DFT results

At the HSEsol level, Zr2Ir2NiCuAl2 (P-4m2) shows a second-order elastic constant C33 of 221.0 GPa, a second-order elastic constant C44 of 65.13 GPa and a νH of 0.408. At the r2SCAN level, a (110)-oriented Zr3Ag5 surface (P4/mmm, #123) (4.7-Å-thick slab) shows a nearest-neighbor distance averaged over all atoms of 2.834 angstrom, a film thickness measured between the outermost atomic centers of 2.651 angstrom and a shortest interatomic distance d_min of 2.802 angstrom. At the PBEsol level, a (10-11)-oriented Ta5Ni8 surface (R-3m, #166) (8.1-Å-thick slab) shows a D(E) averaged from about 0.2 eV below to about 0.2 eV above EF of 1.061 states/eV per atom. According to r2SCAN, zinc substituting for silicon in Heusler Co2FeSi (sublattice concentration 1/8) has a D(E) averaged from about 0.4 eV below to about 0.4 eV above EF of 0.199 states/eV per atom, a spin polarization near EF of 51.72 %, a net μ_spin per cell of 46 μ_B and a maximum spin magnetic moment on a single atom of 3.089 μ_B. At the LDA+U+SOC level, TiMnO4 (P2/c) (remark: not the ground state) shows a net spin moment of 0.50 μB/atom. At the r2SCAN+D4 level, a (001)-oriented silver sulphide surface (P2_12_12_1, #19) (10.6-Å-thick slab) (remark: doubtful: it includes the strain energy of another functional's geometry) shows a surface energy σ of 0.65 J m⁻². At the HSE06 level, a (11-20)-oriented B4PAs2Sb surface (R3m, #160) (5.1-Å-thick slab) (remark: doubtful) shows an E_vac − EF of 5.59 eV. According to r2SCAN, nitrogen substituting for sulfur (site 4 of 4) in CsCrP2S7 (C2, #5) (sublattice concentration 1/28) (remark: doubtful: two programs disagree under PBEsol) has a maximum spin magnetic moment on a single atom of 2.846 μ_B.